## Al(CH3)3 adsorbed on Mo(110) precovered with 5.3 Br per nm², 1.12 nm² cell
rev-vdW-DF2 results
remark: the layer rearranges into a higher form than its reference, and a lower one may exist; an adsorbed state may be short-lived
net atoms-in-molecules (AIM) charge of the adsorbate: -0.03 e
change in surface work function after adsorption: -0.14 eV
wavenumber of the stiffest harmonic adsorbate mode: 3018 cm^-1

## gas-phase dissociative electron attachment e⁻ + Nb(NMe2)3 → Nb(NMe2)2 + NMe2⁻
r²SCAN-D4//ωB97X-D3(BJ) results
remark: not checked against measurements
thermochemical threshold E_th(0 K): 2.77 eV

## bare amorphous Al2O3, reaction SiMe3(NMe2) → SiMe3* + NMe2* (SiMe3(NMe2) = (dimethylamino)trimethylsilane), 1.11 nm² cell
ωB97M-V//r²SCAN+rVV10 results
remark: r2SCAN+rVV10 missed its lab check on barriers; one patch of a glass that a learned potential made
transition-state energy relative to the adsorbed state: 0.44 eV
ΔE_TS (vs. separated reactants): -1.55 eV

## wurtzite-structure Al0.75Sc0.25N with 6.25% cation-site occupancy by zirconium and 2.08% charge-compensating metal-site vacancies, (0001) film, 0% biaxial strain, one Al32Sc12Zr3N48 SQS
DFT (PBEsol) results
remark: the same calculation in r2SCAN+rVV10 missed its lab check
ε_∞,⊥: 5.49
ion-clamped dielectric constant parallel to c: 5.86

## gaseous As(NH2)2⁻, singlet, anion of: diamidoarsenic
ωB97X-D3(BJ) results
As partial atomic charge (Hirshfeld): -0.41 e
Hirshfeld charge per amido ligand: -0.29 e

## gas-phase reaction SeMe(iPr) → SeMe + iPr
a collision-limit estimate on ωB97M(2)//PBE0-D3(BJ) results
remark: not checked against measurements
log10 of the upper-bound first-order rate constant (s⁻¹) in the high-pressure limit at 200 °C: -9.5
log10 of the upper-bound first-order rate constant (s⁻¹) in the high-pressure limit at 300 °C: -4.5
log10 of the upper-bound first-order rate constant (s⁻¹) in the high-pressure limit at 400 °C: -1.1

## bare W(110), bis(ethylcyclopentadienyl)ruthenium adsorbed on a full inhibitor layer of 3-hexyne (bound by hexyne → C6H9* + ½ H2; 3.4 per nm²), less one molecule per cell,, 1.48 nm² cell, gas at 10 Pa
transition-state theory on optB88-vdW//r²SCAN+rVV10 results
remark: not checked against measurements; with estimated vibrations
log10(equilibrium coverage) of the molecularly adsorbed species at 250 °C, as a fraction of sites and with reactions neglected: -4.9

## amorphous multicomponent oxide with In, Ga and Zn cations in a mole ratio of 4:1:1, O atom (bonded to 1 In, 1 Ga and 1 Zn; 3.29 Å from the defect) at an O vacancy holding one H (charge -1; as H on metal; the missing O was bonded to 2 In, 1 Ga and 1 Zn; nearest metals Zn at 1.8 Å, In at 1.8 Å, Zn at 2.5 Å, In at 2.7 Å and In at 3.5 Å)
r2SCAN meta-GGA results
remark: not checked against measurements; a learned potential made the glass; it may ionize in a larger cell; metals trap two of the electrons, and in HSE06 such forms are almost never as stable as charge +1; without the cell's charged background, about 0.2 eV higher per unit of positive charge; with the core hole its sign may differ
O 1s binding energy shift in the initial-state approximation, relative to the O mean in the pristine film: 0.06 eV
defect-induced initial-state shift in the O 1s binding energy of the same atom: -0.24 eV

## hydrogen adatom on bromine-terminated silicon (100)-(2×1) with one bromine atom on each dimer atom, at an adsorbate coverage of 0.85 per square nanometre
ωB97M-V//r²SCAN+rVV10 results
remark: not checked against measurements; a bond of the surface opens
adsorption energy E_ads (negative = exothermic): -1.20 eV
adsorption energy with respect to 1/2 H2(g): 1.15 eV

## AlSb (F-43m), As on Al's site, neutral
r2SCAN meta-GGA results
on-site force constant of As along the softest direction: 6.8 eV/Å²
middle eigenvalue of the on-site force-constant matrix of As: 6.9 eV/Å²
maximum principal value of the onsite force-constant tensor Φ_ii of the arsenic atom: 7.2 eV/Å²

## Ge(001)-2x1:H, reaction Sn (second layer) + Ge (top layer) → Sn (top layer) + Ge (second layer) (direct exchange between the top two layers; the two bonded atoms swap places directly, with no adatom or vacancy to help), in-plane supercell area 2.56 nm²
r²SCAN+rVV10 results
remark: not checked against measurements
activation energy: 2.73 eV
reverse barrier: 2.69 eV
max(E_j − E_i) over all states i and later states j of the reaction path: 2.73 eV

## amorphous multicomponent oxide with In, Ga and Zn cations in a mole ratio of 2:1:1, O atom (bonded to 2 In and 2 Zn; 3.91 Å from the defect) at an O vacancy holding one H (charge +1; as H on metal; the missing O was bonded to 2 In and 1 Ga; nearest metals In at 2.1 Å, In at 2.4 Å, Zn at 2.6 Å, Ga at 2.7 Å and Zn at 3.1 Å)
r2SCAN meta-GGA results
remark: such values missed their lab check; a learned potential made the glass
¹⁷O NMR quadrupolar coupling parameter C_Q: -3.84 MHz
quadrupole asymmetry parameter η: 0.84

## lanthanum-doped HfO2/SiO2 on (001) silicon, O atom (bonded to 2 Si at 1.64 to 1.66 Å with an angle of 145°; 1.7 Å from the defect's centre; 0.1 Å into the Si from the Si/SiO2 interface at the channel's upper face) at a Si dangling bond (backed by two Si and one O) (charge 0; spin moment 1 μB; 0.5 Å into the Si from the Si/SiO2 interface at the channel's upper face) in a stack
HSE06 hybrid DFT results
remark: one small model of the interface
O IAO charge (ground state): -0.88 e

## fcc Ir(111) after random deposition of 7.8 O atoms per nm² and a subsequent anneal, average of 2 samples, 102 Å² surface supercell
r2SCAN meta-GGA results
mean Ir–O bond distance across the interface between added atoms and substrate: 2.04 angstrom

## gas-phase ion-pair process e⁻ + HfF(NH2) → HfF⁺ + NH2⁻ + e⁻
CCSD(T)//ωB97X-D3(BJ) results
remark: not checked against measurements; the spin-orbit correction may lower a closed shell slightly too much
thermochemical threshold E_th(0 K): 10.93 eV

## FeF(CO)⁻ + F dissociation channel of electron attachment to an isolated FeF2(CO) molecule
ωB97M-V//ωB97X-D3(BJ) results
remark: not checked against measurements; spin-contaminated
thermochemical threshold E_th(0 K): 3.75 eV

## TaF⁺ formation from gas-phase TaHF (e⁻ + TaHF → TaF⁺ + H + 2e⁻)
CCSD(T)//ωB97X-D3(BJ) results
remark: not checked against measurements; a ground state's spin is unsure
thermochemical threshold E_th(0 K): 10.36 eV

## nitrogen–tellurium neutral-atom pair in isolation, spin treatment: unrestricted, state: lowest found
scalar-relativistic r²SCAN results
N_α − N_β at R = 0.15 Å: 1
N_α − N_β at R = 0.2 Å: 1
N_α − N_β at R = 0.25 Å: 1
N_α − N_β at R = 0.3 Å: 1
N_α − N_β at R = 0.35 Å: 1
N_α − N_β at R = 0.4 Å: 3

## initially uncovered monoclinic-phase HfO2 (-111) facet following adsorption of 0.8 HCl per square nanometre, 1.31 nm² slab cell
r²SCAN+rVV10 results
remark: from a provisional projection
average ICOHP of the Cl-Hf bonds for added Cl coordinated to 1 Hf: -3.86 eV
ICOBI_avg (Cl–Hf) for added Cl with 1 Cl–Hf bonds: 0.59

## zinc-blende GaAs (F-43m), H on As's site, neutral, H relaxed off the site, like an interstitial beside a vacancy, 1e20 defects/cm³
HSE06 (partly with r²SCAN force constants) + T-matrix and Boltzmann transport results
remark: the same calculation in r2SCAN missed its lab check; from a small supercell, whose images affect the defect strongly; rough, as an atom is too loosely held to be harmonic
average inverse relaxation time for phonon-defect scattering at 0.5 THz (mass term only): 0.011 ns⁻¹
average inverse relaxation time for phonon-defect scattering at 1 THz (mass term only): 0.18 ns⁻¹
average inverse relaxation time for phonon-defect scattering at 1.5 THz (mass term only): 1.0 ns⁻¹
average inverse relaxation time for phonon-defect scattering at 2 THz (mass term only): 4.8 ns⁻¹
average inverse relaxation time for phonon-defect scattering at 3 THz (mass term only): 29 ns⁻¹
average inverse relaxation time for phonon-defect scattering at 4 THz (mass term only): 12 ns⁻¹

## amorphous multicomponent oxide with In, Ga and Zn cations in a mole ratio of 1:4:1, O atom (bonded to 1 In and 2 Ga at 1.82 to 2.08 Å), defect-free, melt-quenched sample 1
r²SCAN with semicore states results
remark: such values missed their lab check; a learned potential made the glass
¹⁷O NMR quadrupolar coupling parameter C_Q: 5.30 MHz

## perovskite KTaO3, stress-free, space group Pm-3m, pseudocubic axes a ≤ b ≤ c
DFT (PBEsol) results
remark: the same calculation in PBEsol on the r2SCAN+rVV10 structure missed its lab check
a-axis high-frequency permittivity ε_∞: 5.47
b-axis optical permittivity: 5.47
ε^∞_cc: 5.47

## gas-phase reaction PH2(nPr) → PH3 + propene
r²SCAN-D4//PBE0-D3(BJ) results
remark: not checked against measurements
enthalpy of reaction at 298 K: 92.0 kJ/mol

## yttrium–niobium neutral-atom pair in isolation, spin treatment: unrestricted, state: lowest found
scalar-relativistic r²SCAN results
remark: the basis may hold a barely bound electron too tightly; spin-contaminated, so the true ground state's may differ
N_α − N_β at R = 0.35 Å: 0.00

## reaction CoCp(CO)2(g) + SiHCl3(g) + 3/2 H2(g) → CoSi(s) + CpH(g) + 2 CO(g) + 3 HCl(g)
ωB97M-V with measured sublimation enthalpies and rev-vdW-DF2's formation energy of the solid results
remark: this method missed its lab check
reaction enthalpy ΔH at T = 298 K: 0.96 eV

## rutile-type TiO2 with 2 Hf substituted for Ti per 8 formula units, SQS, no configurational averaging, zero stress, space group: P1
r²SCAN+rVV10 results
remark: not checked against measurements
ECoN(Hf): 6
maximum deviation of hafnium from its ideal crystallographic position: 0.03 angstrom
maximum deviation of oxygen from its ideal crystallographic position: 0.12 angstrom

## AlN, substitutional germanium on the aluminum site, each chemical potential set to the energy per atom of the pure element
rev-vdW-DF2 with HSE06 band edges results
remark: not checked against measurements
formation energy with the Fermi level at midgap: 3.03 eV
ground-state defect charge for E_F − E_V = E_g/2: 1 e

## structurally distorted (100)-oriented cubic TaN with a bare surface, C atom (bonded to 3 H and Si) of intact adsorbed SiMe2(NMe2)2, surface concentration Γ = 0.65 nm⁻²
r²SCAN on r²SCAN+rVV10 geometries results
remark: the thin slab distorts; the surface is metastable, as it has a lower form; partly dissociated, with a bond stretched by over 18%
Bader charge on C in the ground state: -0.64 e

## L12 TiRh3, DFT-r2SCAN optimised crystal structure
PBEsol + Boltzmann transport with a constant mean free path results
remark: not checked against measurements
orbital magnetoresistance with the field perpendicular to the current (three-axis average, field × mean free path = 100 T nm): 0.53 %
orbital magnetoresistance with the field perpendicular to the current (three-axis average, field × mean free path = 1000 T nm): 21 %
ordinary (orbital) longitudinal magnetoresistance averaged over three axes at a field–mean-free-path product of 100 T nm: 0.21 %
ordinary (orbital) longitudinal magnetoresistance averaged over three axes at a field–mean-free-path product of 1000 T nm: 4.7 %

## HfF4 bulk phase (C2/c), etch reaction HfF4(s) + 3 CH3COOH(g) → HfF(CH3COO)3(g) + 3 HF(g)
rev-vdW-DF2//r²SCAN+rVV10 results
remark: only r2SCAN+rVV10 has a lab check's verdict
total reaction energy per atom removed: 2.30 eV

## V_O defect in amorphous InGaZnO4 with a low density of 4.75 g/cm³, simulation cell of 168 atoms, sample ID 5
r²SCAN + transition-state theory results
remark: a learned potential made the glass; not checked against measurements; corrected for the glass's own relaxation
E_a from an Arrhenius fit of the defect diffusivity over 100–400 °C, charge state +2: 1.21 eV
log10 D_0 (cm²/s), q = +2, 100–400 °C: -1.9

## amorphous In-Ga-Zn oxide (In:Ga:Zn = 3:2:1), O atom (bonded to 1 In, 2 Ga and 1 Zn; to 2 Ga and 1 Zn without the defect; 3.49 Å from the defect) at an O vacancy (charge +2; the missing O was bonded to 2 In, 1 Ga and 1 Zn; nearest metals Zn at 2.5 Å, In at 2.8 Å, Ga at 2.8 Å, In at 3.3 Å and In at 3.5 Å)
HSE06 on r²SCAN geometries results
remark: such values missed their lab check; a learned potential made the glass; includes a lasting rearrangement of the glass
¹⁷O NMR quadrupolar coupling parameter C_Q: 1.40 MHz